{"formula": "SnWF5", "sg": "C2/c", "xc": "HSE06", "ion-clamped dielectric constant": 2.98, "refr. index": 1.73, "birefringence Δn": 0.087, "normal-incidence reflectance below the band gap": 0.071, "electronic polarisability [Å³ per formula unit]": 10.0}
{"formula": "Rb2SiAs2", "sg": "Ibam", "xc": "r2SCAN and r2SCAN+rVV10", "ion-clamped dielectric constant": 5.48, "ε0 − ε∞": 3.41, "refr. index": 2.34, "birefringence Δn": 0.541, "normal-incidence reflectance below the band gap": 0.161, "electronic polarisability [Å³ per formula unit]": 22.6}
{"formula": "Sr2SeS", "sg": "R-3m", "xc": "HSE06", "ion-clamped dielectric constant": 4.45, "refr. index": 2.11, "birefringence Δn": 0.004, "normal-incidence reflectance below the band gap": 0.127, "electronic polarisability [Å³ per formula unit]": 14.7}
{"formula": "Zr(SeO3)2", "sg": "P2_1/c", "xc": "r²SCAN", "ion-clamped dielectric constant": 3.50, "ε0 − ε∞": 10.2, "refr. index": 1.87, "birefringence Δn": 0.168, "normal-incidence reflectance below the band gap": 0.092, "electronic polarisability [Å³ per formula unit]": 15.6}